Simulation summary

| Crystal | Case | Functional | Remark | Result |
|---|---|---|---|---|
| a-InZnO (In:Zn = 1:3) | Zn atom (neighbours O at 1.93, 2.01, 2.03 and 2.07 Å; H at 2.02 Å; nearest metal Zn at 2.86 Å; 2.02 Å from the defect) at interstitial H (charge 0; as H on metal; nearest metals Zn at 1.7 Å, Zn at 2.0 Å, Zn at 2.0 Å, Zn at 2.7 Å and Zn at 3.1 Å) | HSE06 on r2SCAN geometries | a learned potential made the glass; the structure isn't a minimum in HSE06; the isotropic part lacks core polarization; this form is never the stable one in HSE06 | ⁶⁷Zn isotropic hyperfine parameter A_iso -27.4 MHz; ⁶⁷Zn hyperfine tensor eigenvalue closest to zero -23.1 MHz; principal ⁶⁷Zn HFCC (middle in magnitude) -28.5 MHz; largest-magnitude ⁶⁷Zn A-tensor principal component -30.7 MHz |
| vacancy-compensated Ca-doped Pca2₁ ZrO2, Ca on 3.12% of cation sites and vacancies on 1.56% of O sites | (001) film, 0% biaxial strain, Zr31CaO63 SQS cell, single domain, axis 1 = long axis, axis 3 ∥ P (fluorite reference) | r2SCAN+rVV10 | not checked against measurements | clamped-film piezoelectric coefficient d33,f along the film normal -4.02 pm/V |